DFT results

gaseous GaCl2 was studied in PBE0-D3(BJ), where its Ga-Cl bond length (central atom to ligand) equals 2.154 Å, its intrinsic atomic orbital (IAO) charge of the central Ga atom equals 0.58 e and its net atomic charge of the central gallium atom by Bader partitioning equals 1.10 e.
Within ωB97X-D3(BJ), Ga(CH3)3 + SiCl4 → Ga(CH3)2Cl + SiCl3CH3 (gas-phase ligand exchange) is found to have an interatomic distance R(Ga-Cl) of the newly created bond in the first product of 2.17 Å, a Mayer bond order (MBO) of the newly formed Ga–Cl bond in the first product of 1.04, a charge on Ga in the first product from Hirshfeld population analysis of 0.53 e, a r_Si–C (new bond in product 2) of 1.84 Å, a Mayer bond index for the Si-C bond formed in the second product of 1.18 and a Hirshfeld charge at the Si center of the second product of 0.36 e.
Within ωB97X-D3(BJ), gaseous GaCl3(NMe3)⁻ (doublet, anion of: trichloro(trimethylamine)gallium) is found to have a Ga(center)–Cl(ligand) distance of 2.393 Å, a r(Ga-N) of 2.262 Å, a smallest Cl–Ga–Cl bond angle of 119 °, a widest Cl–Ga–Cl angle of 120 ° and a ∠Cl–Ga–N of 88 °.
gaseous GaCl2(iPr-amd) (iPr-amd: N,N'-diisopropylacetamidinato) was studied in PBE0-D3(BJ), where its Ga-Cl bond length (central atom to ligand) equals 2.145 Å, its shortest Ga-N distance, centre to ligand equals 1.960 Å, its upper end of the range of central Ga to ligand N distances equals 1.963 Å, its intrinsic atomic orbital (IAO) charge of the central Ga atom equals 0.84 e and its net atomic charge of the central gallium atom by Bader partitioning equals 1.70 e.